Simulation summary

Compound; Space group; Functional; Hole mass (at 2° from c) [m_e]; Hole mass (along b) [m_e]
Mo3 O10 Rb2; No. 15; r2SCAN; 4.3; 16